Relaxed structures from a DFT study of C on As's site at the Al core of the 90° Shockley partial in AlAs (F-43m)

They can include metastable forms and reference structures, such as a clean host or a free molecule. Learned potentials proposed many of the starting structures, and made any amorphous part.

The defect in the dipole's cell (Al288As287C, charge +3), relaxed in r2SCAN:
576
Lattice="19.6482 -19.728 0.0167 22.0094 19.728 -0.0284 0 0 16.0645" pbc="T T T"
As 20.444 -16.854 0.022
Al 22.736 -16.017 0.033
As 15.682 -13.563 0.017
As 22.633 -13.559 0.018
Al 18.007 -12.736 0.015
Al 24.914 -12.691 0.013
As 10.987 -10.279 0.028
Al 13.322 -9.448 0.007
Al 29.543 -6.218 0.014
Al 8.614 -6.139 0.026
As 29.609 -3.751 0.009
As 8.534 -3.667 0.034
Al 3.817 -2.871 0.026
Al 1.119 0.419 0.03
As 35.479 2.828 0.012
As 7.64 2.884 0.008
Al 37.806 3.702 -0.007
As 16.693 6.121 -0.012
As 30.645 6.109 0.038
As 23.622 6.171 -0.011
Al 18.999 6.958 -0.014
Al 25.956 6.984 0
Al 32.985 6.956 0.007
As 12.161 9.427 -0.014
As 19.044 9.418 -0.003
As 25.996 9.45 -0.001
Al 14.461 10.227 0.02
Al 21.348 10.264 -0.008
Al 28.324 10.27 0.015
As 21.32 12.728 -0.009
As 28.304 12.743 0.002
Al 16.726 13.484 -0.007
Al 23.628 13.557 -0.008
As 23.519 16.02 -0.016
Al 18.893 16.828 -0.021
As 3.469 -0.42 0.101
Al 8.01 0.431 0.096
Al 30.629 3.626 0.095
As 14.434 12.669 0.068
Al 31.926 -3.021 0.225
As 32.482 -0.613 0.742
Al 13.46 3.671 1.631
As 34.785 -0.62 1.75
As 12.242 -3.607 1.896
Al 14.642 -2.799 1.911
As 28.845 -0.477 1.931
As 22.02 -0.415 1.948
As 15.051 -0.313 1.863
Al 24.372 0.43 1.912
Al 11.039 0.667 1.869
As 17.649 2.901 1.908
As 11.054 3.048 1.936
As 13.311 6.122 1.949
As 16.987 -16.846 2.022
Al 19.298 -16.014 2.031
As 19.176 -13.556 2.023
As 26.067 -13.519 2.003
Al 14.478 -12.773 2.026
Al 21.484 -12.734 2.024
As 14.475 -10.287 2.02
As 21.451 -10.275 2.011
As 28.336 -10.259 1.997
Al 16.811 -9.457 2.014
Al 30.656 -9.52 2.003
Al 9.822 -9.425 2.039
Al 23.756 -9.444 2.012
As 30.647 -7.09 2.009
As 16.857 -6.98 2.003
As 23.788 -6.987 2
As 9.835 -6.926 2.03
Al 19.199 -6.17 1.998
Al 26.098 -6.178 2.001
Al 12.183 -6.105 1.97
As 5.042 -3.673 2.039
As 19.333 -3.704 1.987
As 26.194 -3.718 1.988
Al 35.156 -3.051 2.015
Al 21.677 -2.864 1.982
Al 28.505 -2.936 2.007
Al 39.339 0.431 1.981
Al 17.448 0.459 1.951
As 4.24 2.872 2.02
As 24.673 2.878 1.976
Al 34.199 3.577 2.023
Al 19.994 3.709 1.952
Al 27.048 3.677 1.994
Al 6.49 3.768 1.99
As 27.13 6.145 2.004
As 34.147 6.075 2.007
As 20.153 6.159 1.99
Al 29.478 6.95 2.049
Al 8.704 7.038 1.958
Al 15.587 6.987 1.98
Al 22.47 6.996 1.994
As 15.608 9.425 2.02
As 29.508 9.438 2.024
As 22.513 9.457 2
Al 17.906 10.248 2.003
Al 24.833 10.283 2.005
As 17.871 12.701 2.01
As 24.812 12.751 2.002
Al 20.161 13.545 1.999
Al 27.132 13.584 2.011
As 20.048 16.004 1.989
Al 22.334 16.847 1.991
As 22.02 19.305 2.007
Al 32.938 -6.306 2.117
Al 7.361 -2.807 2.073
Al 4.666 0.432 2.082
As 7.077 -0.346 2.216
As 31.761 2.779 2.152
As 32.895 -3.872 2.262
Al 31.077 0.408 2.471
As 11.829 -0.444 3.872
As 38.13 -0.425 3.928
Al 27.697 0.412 3.889
Al 35.747 0.414 3.889
Al 14.099 0.513 3.94
As 14.314 2.932 3.868
As 20.458 -16.852 4.038
Al 22.752 -16.02 4.047
As 15.68 -13.57 4.029
As 22.635 -13.566 4.032
Al 18.005 -12.741 4.029
Al 24.926 -12.733 4.025
As 10.988 -10.286 4.04
As 17.979 -10.275 4.019
As 24.886 -10.286 4.017
Al 20.302 -9.457 4.018
Al 27.185 -9.484 4.008
Al 13.314 -9.423 4.021
As 20.342 -6.994 4.006
As 27.186 -7.048 4.009
As 13.338 -6.924 4.003
Al 29.504 -6.342 4.017
Al 22.66 -6.163 4.006
Al 8.676 -6.05 4.044
Al 15.689 -6.12 3.989
As 29.493 -3.923 4
As 36.291 -3.775 4.045
As 22.784 -3.703 3.993
As 15.783 -3.627 3.957
Al 3.806 -2.874 4.039
Al 18.184 -2.865 3.981
Al 25.105 -2.876 3.993
Al 11.157 -2.845 3.966
As 18.542 -0.418 3.956
As 25.389 -0.421 3.96
Al 1.157 0.425 4.023
Al 20.902 0.432 3.96
As 28.201 2.836 4.025
As 21.147 2.882 3.963
As 35.457 2.855 4.011
As 7.604 3.02 4.01
Al 16.63 3.705 3.969
Al 23.5 3.711 3.976
Al 37.802 3.696 3.995
Al 9.878 3.867 3.974
As 16.715 6.157 3.994
As 23.629 6.172 3.997
As 9.859 6.282 3.966
Al 32.987 6.947 4.022
Al 12.182 6.981 3.951
Al 19.02 6.982 3.998
Al 25.965 6.993 4.007
As 12.166 9.421 3.991
As 19.054 9.434 4.008
As 26.013 9.466 4.01
Al 14.469 10.21 4.033
Al 21.357 10.272 4.008
Al 28.345 10.303 4.023
As 21.322 12.731 4.007
As 28.354 12.794 4.014
Al 16.728 13.496 4.026
Al 23.627 13.558 4.008
As 23.513 16.019 4.001
Al 18.889 16.848 3.987
As 8.701 -3.524 4.055
As 3.501 -0.416 4.061
Al 30.616 3.62 4.148
As 30.641 6.103 4.082
As 14.452 12.642 4.083
Al 31.704 -3.047 4.264
Al 8.049 0.627 4.325
As 31.185 -0.628 4.798
Al 10.372 0.686 5.47
As 28.872 -0.625 5.77
As 34.813 -0.485 5.927
Al 39.317 0.42 5.946
Al 13.248 3.791 5.888
As 16.971 -16.854 6.033
Al 19.29 -16.024 6.044
As 19.169 -13.563 6.04
As 26.072 -13.517 6.048
Al 14.513 -12.733 6.038
Al 21.481 -12.743 6.04
As 14.491 -10.258 6.026
As 21.445 -10.283 6.029
As 28.343 -10.258 6.019
Al 23.751 -9.457 6.024
Al 30.663 -9.52 6.024
Al 9.823 -9.428 6.049
Al 16.821 -9.436 6.02
As 30.651 -7.081 6.04
As 16.857 -6.96 5.997
As 23.775 -7.003 6.017
As 9.838 -6.928 6.048
Al 19.2 -6.162 6.008
Al 26.085 -6.211 6.019
Al 12.184 -6.103 6.034
As 26.156 -3.76 6.011
As 5.02 -3.703 6.04
As 19.327 -3.698 5.988
As 12.246 -3.599 6.048
Al 28.469 -3.046 5.999
Al 14.663 -2.876 6.02
Al 21.673 -2.861 5.996
Al 35.131 -2.949 6.034
As 15.101 -0.422 5.96
As 21.993 -0.409 5.983
Al 17.482 0.432 5.981
Al 24.33 0.443 5.98
As 4.246 2.879 6.043
As 17.724 2.876 5.993
As 24.645 2.89 5.995
As 10.978 3.001 5.96
Al 20.054 3.709 5.994
Al 27.011 3.7 6.006
Al 6.506 3.771 6.04
As 13.296 6.211 5.986
As 20.161 6.163 6.006
As 27.118 6.163 6.022
As 34.195 6.154 6.029
Al 8.712 7.037 5.992
Al 15.605 6.991 6.003
Al 22.479 6.994 6.008
As 15.614 9.429 6.041
As 22.515 9.453 6.015
As 29.503 9.454 6.038
Al 17.915 10.245 6.018
Al 24.835 10.275 6.018
As 17.883 12.692 6.023
As 24.806 12.739 6.015
Al 20.166 13.555 6.013
Al 27.124 13.563 6.019
As 20.05 16.018 5.999
Al 22.339 16.857 6.007
As 22.031 19.317 5.992
Al 32.948 -6.301 6.102
Al 7.331 -2.837 6.053
Al 4.532 0.425 6.112
Al 34.276 3.689 6.054
Al 29.465 6.972 6.064
As 32.913 -3.862 6.191
As 6.837 -0.419 6.184
As 31.94 2.829 6.172
Al 32.596 0.45 6.485
As 10.493 -0.35 7.821
As 25.541 -0.414 7.929
Al 27.932 0.419 7.901
Al 35.971 0.394 7.889
As 15.682 -13.561 8.049
As 22.641 -13.558 8.05
Al 18.006 -12.73 8.047
Al 24.925 -12.695 8.043
As 17.973 -10.26 8.036
As 24.904 -10.249 8.034
Al 20.3 -9.45 8.034
Al 13.32 -9.449 8.039
Al 27.211 -9.445 8.029
As 13.363 -6.967 8.022
As 20.336 -6.984 8.022
As 27.232 -6.996 8.028
Al 15.713 -6.167 8.022
Al 22.659 -6.158 8.022
Al 29.549 -6.231 8.047
As 29.611 -3.761 8.042
As 36.285 -3.797 8.022
As 15.845 -3.696 8.007
As 22.785 -3.692 8.009
Al 18.215 -2.881 8.007
Al 25.112 -2.861 8.009
Al 10.877 -2.821 7.994
As 18.559 -0.431 7.99
As 38.28 -0.435 7.984
Al 20.894 0.431 7.992
Al 14.458 0.68 7.973
As 35.479 2.828 8.044
As 7.641 2.89 8.039
As 21.175 2.879 8.007
As 28.223 2.859 7.996
As 14.305 3.047 7.997
Al 23.513 3.718 8.011
Al 37.806 3.704 8.025
Al 9.858 3.826 7.963
Al 16.666 3.761 8.006
As 9.855 6.246 8.001
As 16.729 6.193 8.021
As 23.625 6.175 8.021
Al 12.164 6.998 8.005
Al 19.042 6.998 8.019
Al 25.959 6.988 8.032
Al 32.984 6.956 8.039
As 12.163 9.426 8.018
As 19.061 9.448 8.03
As 25.999 9.454 8.032
Al 21.365 10.281 8.024
Al 28.327 10.275 8.048
As 21.328 12.741 8.023
As 28.31 12.749 8.034
Al 16.727 13.484 8.025
Al 23.635 13.566 8.024
As 23.526 16.027 8.016
Al 18.893 16.829 8.012
As 20.458 -16.85 8.054
Al 22.754 -16.016 8.064
As 10.985 -10.28 8.06
Al 8.621 -6.133 8.058
As 8.549 -3.655 8.067
Al 3.824 -2.865 8.059
As 3.478 -0.414 8.137
Al 1.125 0.422 8.064
Al 8.029 0.441 8.13
Al 30.624 3.626 8.127
As 30.643 6.109 8.07
Al 14.465 10.224 8.052
As 14.436 12.665 8.1
Al 31.926 -3.024 8.258
As 32.481 -0.615 8.774
As 34.783 -0.621 9.783
As 12.243 -3.614 9.94
Al 24.37 0.432 9.947
Al 11.031 0.663 9.93
As 26.073 -13.518 10.04
As 21.452 -10.274 10.041
As 28.342 -10.263 10.035
Al 16.809 -9.451 10.05
Al 23.758 -9.445 10.041
As 30.652 -7.102 10.046
As 16.851 -6.972 10.047
As 23.788 -6.988 10.029
Al 19.196 -6.168 10.033
Al 26.098 -6.18 10.03
Al 12.182 -6.111 10.007
As 19.327 -3.702 10.026
As 26.193 -3.719 10.018
Al 35.155 -3.052 10.048
Al 14.658 -2.871 9.987
Al 21.673 -2.862 10.017
Al 28.505 -2.939 10.036
As 28.844 -0.478 9.961
As 15.103 -0.413 9.998
As 22.017 -0.411 9.987
Al 17.483 0.436 9.993
Al 39.339 0.431 10.012
As 17.726 2.879 10.015
As 24.667 2.881 10.017
As 10.926 3.043 10.03
Al 20.053 3.712 10.018
Al 27.044 3.678 10.029
Al 6.51 3.772 10.04
As 27.129 6.146 10.037
As 34.147 6.075 10.039
As 13.288 6.217 10.032
As 20.163 6.165 10.028
Al 8.71 7.035 10.012
Al 15.604 6.989 10.044
Al 22.479 7.002 10.03
As 22.519 9.462 10.034
Al 17.909 10.253 10.04
Al 24.838 10.288 10.038
As 17.872 12.705 10.043
As 24.818 12.756 10.035
Al 20.163 13.547 10.033
Al 27.138 13.59 10.044
As 20.049 16.007 10.021
Al 22.336 16.849 10.023
As 22.02 19.306 10.036
As 16.991 -16.844 10.052
Al 19.302 -16.012 10.06
As 19.178 -13.554 10.053
Al 14.477 -12.772 10.058
Al 21.487 -12.734 10.054
As 14.474 -10.286 10.053
Al 30.665 -9.535 10.05
Al 9.821 -9.427 10.072
As 9.834 -6.928 10.064
As 5.051 -3.665 10.072
Al 7.372 -2.797 10.108
Al 4.682 0.437 10.117
As 4.257 2.876 10.057
Al 34.197 3.577 10.054
Al 13.244 3.797 10.104
Al 29.477 6.95 10.082
As 15.611 9.427 10.056
As 29.507 9.438 10.057
Al 32.939 -6.309 10.15
As 31.759 2.779 10.182
As 32.895 -3.875 10.294
As 7.104 -0.332 10.257
Al 31.076 0.408 10.501
As 11.825 -0.443 11.925
Al 27.697 0.411 11.919
Al 35.747 0.414 11.92
As 24.886 -10.285 12.049
Al 20.302 -9.457 12.049
Al 27.186 -9.484 12.044
As 20.342 -6.994 12.038
As 27.186 -7.048 12.04
As 13.338 -6.924 12.042
Al 29.505 -6.342 12.048
Al 22.661 -6.163 12.036
Al 15.689 -6.119 12.049
As 29.493 -3.923 12.03
As 22.784 -3.703 12.024
As 15.783 -3.625 12.05
Al 18.185 -2.866 12.028
Al 25.105 -2.876 12.023
Al 11.157 -2.845 12.009
As 18.543 -0.419 12.016
As 25.389 -0.421 11.992
As 38.13 -0.425 11.959
Al 20.903 0.432 12.006
Al 14.096 0.511 12.023
As 21.148 2.882 12.042
As 35.457 2.855 12.042
Al 16.627 3.705 12.037
Al 23.5 3.711 12.028
Al 37.802 3.696 12.024
As 16.714 6.156 12.049
As 23.629 6.172 12.035
As 9.859 6.282 12.027
Al 19.019 6.982 12.037
Al 25.965 6.993 12.042
As 19.054 9.433 12.043
As 26.013 9.466 12.044
Al 21.357 10.272 12.042
As 21.322 12.731 12.04
As 28.355 12.794 12.048
Al 23.628 13.559 12.04
As 23.514 16.019 12.032
Al 18.889 16.848 12.02
As 20.458 -16.851 12.068
Al 22.753 -16.019 12.079
As 15.68 -13.57 12.06
As 22.635 -13.566 12.064
Al 18.005 -12.741 12.059
Al 24.926 -12.732 12.062
As 10.988 -10.286 12.073
As 17.979 -10.275 12.052
Al 13.314 -9.423 12.056
Al 8.676 -6.05 12.078
As 36.292 -3.776 12.078
As 8.702 -3.525 12.091
Al 3.807 -2.873 12.07
As 3.502 -0.415 12.087
Al 1.158 0.425 12.051
As 28.201 2.836 12.057
As 14.309 2.93 12.118
As 7.6 3.032 12.084
Al 9.877 3.868 12.116
As 30.641 6.103 12.114
Al 32.987 6.947 12.054
Al 12.181 6.982 12.076
As 12.166 9.421 12.057
Al 14.469 10.21 12.074
Al 28.345 10.303 12.057
As 14.452 12.642 12.116
Al 16.728 13.496 12.061
Al 30.616 3.62 12.18
Al 31.704 -3.047 12.295
Al 8.066 0.644 12.382
As 31.186 -0.627 12.829
Al 10.388 0.71 13.543
As 28.873 -0.623 13.801
As 16.863 -6.968 14.041
As 23.775 -7.003 14.047
Al 19.203 -6.164 14.043
Al 26.084 -6.209 14.049
As 26.156 -3.759 14.04
As 19.333 -3.7 14.027
Al 28.469 -3.044 14.028
Al 21.677 -2.864 14.031
As 34.814 -0.484 13.96
As 21.997 -0.414 14.022
Al 24.332 0.441 14.014
Al 39.316 0.419 13.976
Al 17.446 0.452 14.022
As 24.652 2.887 14.036
As 11.087 2.996 14.048
Al 27.016 3.699 14.041
As 20.151 6.156 14.044
Al 8.707 7.04 14.046
Al 22.47 6.988 14.044
As 22.51 9.448 14.049
As 24.802 12.735 14.048
Al 20.164 13.552 14.046
As 20.049 16.015 14.031
Al 22.337 16.855 14.038
As 22.03 19.316 14.02
As 16.968 -16.855 14.063
Al 19.287 -16.025 14.073
As 19.168 -13.565 14.07
As 26.065 -13.513 14.088
Al 14.513 -12.734 14.07
Al 21.478 -12.743 14.071
As 14.492 -10.26 14.059
As 21.444 -10.284 14.06
As 28.338 -10.254 14.058
Al 23.749 -9.456 14.054
Al 30.655 -9.504 14.071
Al 9.824 -9.427 14.081
Al 16.823 -9.441 14.056
As 30.647 -7.068 14.076
As 9.84 -6.927 14.082
Al 32.947 -6.298 14.135
Al 12.185 -6.095 14.07
As 5.015 -3.707 14.071
As 12.245 -3.59 14.091
Al 35.132 -2.948 14.066
Al 7.324 -2.839 14.085
Al 14.648 -2.802 14.096
As 15.047 -0.321 14.098
Al 4.524 0.422 14.142
As 4.23 2.875 14.082
As 17.648 2.895 14.095
Al 19.995 3.705 14.058
Al 34.277 3.689 14.085
Al 6.483 3.774 14.096
As 13.314 6.116 14.068
As 27.12 6.162 14.055
As 34.196 6.154 14.061
Al 15.585 6.988 14.067
Al 29.466 6.972 14.097
As 15.61 9.426 14.077
As 29.504 9.454 14.071
Al 17.91 10.239 14.054
Al 24.83 10.271 14.052
As 17.882 12.687 14.056
Al 27.12 13.56 14.052
As 32.913 -3.859 14.223
As 6.826 -0.424 14.209
As 31.941 2.829 14.203
Al 13.446 3.66 14.357
Al 32.597 0.451 14.516
As 10.443 -0.369 15.857
Al 27.936 0.418 15.934
Al 35.972 0.394 15.921
As 15.848 -3.683 16.039
As 22.791 -3.696 16.042
Al 18.217 -2.867 16.039
Al 25.116 -2.863 16.041
Al 10.856 -2.826 16.025
As 18.547 -0.421 16.022
As 25.546 -0.416 15.962
As 38.282 -0.435 16.017
Al 20.882 0.427 16.024
Al 14.506 1.107 16.006
As 21.164 2.874 16.039
As 28.23 2.857 16.028
C 14.373 3.033 16.026
Al 16.284 3.679 16.033
Al 23.504 3.715 16.043
Al 9.869 3.8 15.995
As 9.866 6.233 16.033
Al 12.182 6.996 16.038
As 17.977 -10.268 16.068
As 24.897 -10.245 16.067
Al 20.301 -9.453 16.067
Al 27.203 -9.437 16.061
As 13.365 -6.965 16.054
As 20.341 -6.989 16.054
As 27.229 -6.989 16.061
Al 15.711 -6.157 16.054
Al 22.662 -6.161 16.055
As 36.285 -3.797 16.055
